Computed values

- reaction Al(CH3CH(CH2)CH3)2(iPr-amd)* → Al(CH3CH(CH2)CH3)(iPr-amd)* + CH3CH(CH2)CH3* on Al-terminated NiAl(100), iPr-amd: N,N'-diisopropylacetamidinate: rev-vdW-DF2 (remark: this method puts whole depositions too far uphill) reaction energy relative to isolated adsorbed species, without coadsorbate interactions -1.29 eV
- reaction Rh(C2H4)2(acac)* → Rh(CH3C(O)CHC(CH2)O)(C2H4)2* + H* on Rh(100), acac: acetylacetonate: rev-vdW-DF2 (remark: this method puts whole depositions too far uphill) reaction energy relative to isolated adsorbed species, without coadsorbate interactions -0.50 eV
- the reaction Al(CH3CH(CH2)CH3)2(Me-amd)* → Al(CH3CH(CH2)CH3)(Me-amd)* + CH3CH(CH2)CH3* on Al/Cu-terminated θ-CuAl2(101), Me-amd: N,N'-dimethylacetamidinate: optB88-vdW//rev-vdW-DF2 (remark: this method puts whole depositions too far uphill) reaction energy relative to isolated adsorbed species, without coadsorbate interactions -0.18 eV
- Si(110) with a single fluorine atom chemisorbed on each first-layer silicon atom, etch step (*Si)(*SiF)SiF2 + F2(g) → (*Si)SiF3 + *SiF2 (F2 breaking the Si-Si chain bond; once the site has reacted with 1 F2), 1.25 nm² surface cell: HSE06-D3(BJ)//r2SCAN+rVV10 (remark: not checked against measurements; a ligand bridges two atoms, which the equation doesn't show; the molecule's second half may instead land elsewhere or escape) reaction energy ΔEr (product relative to isolated reactants) -6.92 eV
- reaction Ir(cyclo[CCHCHCHCH])* → Ir* + cyclo[CCHCHCHCH]* on Si-terminated IrSi(011) (axes b < a < c) precovered with 15.3 Si per nm², surface cell area 1.57 nm²: RPBE//rev-vdW-DF2 (remark: this method puts whole depositions too far uphill; an adsorbed state may be short-lived; the surface itself rearranges; the layer is metastable) reaction energy relative to isolated adsorbed species, without coadsorbate interactions -0.41 eV
- W(CH3)(CH)* fragmentation step giving W(CH)* + CH3* on an W(110) slab: rev-vdW-DF2 (remark: this method puts whole depositions too far uphill) reaction energy relative to isolated adsorbed species, without coadsorbate interactions 0.14 eV
- SiHCH3_ad → CH3_ad + SiH_ad on NiSi(010) (Ni/Si-term., b < a < c): r2SCAN+rVV10//rev-vdW-DF2 (remark: not checked against measurements) reaction energy relative to isolated adsorbed species, without coadsorbate interactions -0.04 eV
- Si-rich hydrogenated amorphous silicon nitride (a-SiN:H, 13 at.% H, Si52N56H16 supercell), reaction Si-H + H2 → Si-H + H2 of one molecule with one Si-H bond, at one 1.5 Å bond picked for a low transition state, with the attacked Si bonded to 1 H, 1 N and 2 Si, and the leaving H to 1 Si: r2SCAN+rVV10 (remark: this method missed its lab check on reaction energies; the glass is a bond-switching model; an exchange, so it measures only a rearrangement of the glass; the search may have missed a lower form) reaction energy (relative to the gas-phase molecule and pristine glass, by-product in the gas phase, negative if exothermic) 0.00 eV
- clean (111) surface of Al, reaction F* + BF2* → BF3 (ligand's removal by a reducing agent's fragment; following BF3 → BF2* + F*; the grafted B is bonded to one Al of the surface), 1.10 nm² surface cell: RPBE//r2SCAN+rVV10 (remark: not checked against measurements) reaction energy with products at infinite separation -0.58 eV, reaction energy to the adsorbed products, before desorption 0.06 eV
- the reaction Hf(cyclo[C(CH2)CHCHCHCH])* → Hf* + cyclo[C(CH2)CHCHCHCH]* on Si-terminated HfSi(210) (axes b < c < a): rev-vdW-DF2 (remark: this method puts whole depositions too far uphill) reaction energy relative to isolated adsorbed species, without coadsorbate interactions 1.70 eV
- β2(2×4) InAs (001) slab with an otherwise bare surface, reaction CH3* + H* → CH4(g) (recombinative desorption) at a threefold atom at the trench's edge and the dimer atom that it bears (In-CH3 and As-H), 2.96 nm² surface cell: RPBE//r2SCAN+rVV10 (remark: not checked against measurements) reaction energy with products at infinite separation -0.79 eV, reaction energy to the adsorbed products, before desorption -0.66 eV, product desorption energy -0.13 eV
- reaction Si2H6* → 2 SiH3* on Si-terminated C54-TiSi2(111) precovered with 5.9 I per nm², surface cell area 1.36 nm²: rev-vdW-DF2 (remark: not checked against measurements; the surface itself rearranges; the layer has a lower arrangement that the search missed) reaction energy relative to isolated adsorbed species, without coadsorbate interactions -0.53 eV
- the reaction Zr(CH3)Cp2Cl* + H* → ZrCp2Cl* + CH4* on Al-terminated D023-ZrAl3(110): RPBE//rev-vdW-DF2 (remark: this method puts whole depositions too far uphill) reaction energy relative to isolated adsorbed species, without coadsorbate interactions -0.73 eV
- CHCN(ads) → CH(ads) + CN(ads) on η2-phase CuAl(001), Al/Cu-terminated, Miller indices referred to axes b < c < a: r2SCAN+rVV10//rev-vdW-DF2 (remark: not checked against measurements) reaction energy relative to isolated adsorbed species, without coadsorbate interactions 0.56 eV
- N2O* → NO* + N* on Mo(110) already carrying 2.7 × 10¹⁴ CH2CHCH2/cm², surface cell area 1.12 nm²: RPBE//rev-vdW-DF2 (remark: not checked against measurements; an adsorbed state may be short-lived; it may split as it lands) reaction energy relative to isolated adsorbed species, without coadsorbate interactions -1.79 eV
- fivefold-coordinated site on GaF3(01-12), ligand transfer F* + SiCl4 → Cl* + SiFCl3, which hands Cl to a top Ga atom (originally bonded to 5 F; already with 2 Cl in place of as many F), 2.01 nm² surface cell: RPBE//r2SCAN+rVV10 (remark: not checked against measurements; other bonds change too; the ligand ends on another atom) overall reaction energy, separated reactants to separated products -0.70 eV, E_des of the gaseous product -0.91 eV
- hydroxylated α-Al2O3 (0001) with a bridging OH density of 15.3 nm⁻², reaction O-H* + (O)2GaMe* → (O)3Ga* + CH4 (later ligand exchange; following O-H* + GaMe3 → O-GaMe2* + CH4 and then O-H* + O-GaMe2* → (O)2GaMe* + CH4; the grafted Ga is bonded to two O and one OH of the surface), 1.37 nm² supercell: HSE06-D3(BJ)//r2SCAN+rVV10 (remark: not checked against measurements) reaction energy ΔE with the products at infinite separation 0.55 eV, reaction energy to the adsorbed products, before desorption 0.36 eV, gaseous product desorption energy 0.20 eV
- fully H-passivated 4H-SiC(000-1) surface, with one H bonded to every outermost C atom, etch step (*Si)3CH + I(g) → (*Si)3C• + HI(g) (I• taking H), 0.98 nm² surface cell: HSE06-D3(BJ)//r2SCAN+rVV10 with a CCSD(T) cluster correction (remark: not checked against measurements; on the hexagonally stacked one of this polytype's two terraces; without the halogen atom's spin-orbit coupling) overall reaction energy, separated reactants to separated products 1.16 eV
- the reaction CH3* + O* → CH2* + OH* on Ir(100): r2SCAN+rVV10//rev-vdW-DF2 (remark: not checked against measurements) reaction energy relative to isolated adsorbed species, without coadsorbate interactions -0.47 eV
- reaction NH* + O* → OH* + N* on Si-terminated CoSi2(111) precovered with 9.9 N per nm², surface cell area 1.12 nm²: RPBE//rev-vdW-DF2 (remark: not checked against measurements; the surface itself rearranges; the layer rearranges into a higher form than its reference, and a lower one may exist; an adsorbed state may be short-lived; may include a further rebuilding of the surface) reaction energy relative to isolated adsorbed species, without coadsorbate interactions -0.08 eV
- a-CaMgSi2O6, reaction Si-O + NH3 → Si-NH2 + H-O of one molecule with one Si-O bond, lowest value found among bonds of this type: r2SCAN on r2SCAN+rVV10 geometries (remark: the same calculation in r2SCAN+rVV10 missed its lab check on reaction energies; a learned potential made the glass; the search is unsure in glasses with a metal) reaction energy ΔE referenced to the isolated molecule and the bare glass, negative if favorable 0.18 eV
- MoO(OH)Br2* → MoOBr2* + OH* on Si-terminated Mo5Si3(110): RPBE//rev-vdW-DF2 (remark: this method puts whole depositions too far uphill) reaction energy relative to isolated adsorbed species, without coadsorbate interactions -0.09 eV
- a-Y2O3, reaction Y-O + HBr → Y-Br + H-O of one molecule with one Y-O bond, one representative scissile bond (2.2 Å), attacked Y centre bound to 6 O, leaving-group O bound to 4 Y at 104°, 106° and 134° to the scissile bond: PBE0-D3(BJ) on r2SCAN+rVV10 geometries (remark: the same calculation in r2SCAN+rVV10 missed its lab check on reaction energies; a learned potential made the glass; other bonds change too; the search is unsure in glasses with a metal; the molecule falls apart with no barrier; the attacked bond doesn't fully break) reaction energy ΔE referenced to the isolated molecule and the bare glass, negative if favorable -0.24 eV
- a-HfSiO4, reaction Si-O + H2S → Si-SH + H-O of one molecule with one Si-O bond, for cleavage of one typical Si–O bond of length 1.65 Å, Si center bound to 4 O, departing O bound to 1 Si and 2 Hf, angles at O of 95° and 127° to the bond: PBE0-D3(BJ) on r2SCAN+rVV10 geometries (remark: the same calculation in r2SCAN+rVV10 missed its lab check on reaction energies; a learned potential made the glass; other bonds change too; the search is unsure in glasses with a metal; the molecule splits at another bond first) reaction energy ΔE referenced to the isolated molecule and the bare glass, negative if favorable 1.55 eV